Computed values

compound	symmetry	case	method	mean density of states in a window of roughly ±0.2 eV centred on EF [states/eV per atom]
Zr2Al3	#83	(110) slab, 18.7 Å thin film	HSE12s	0.515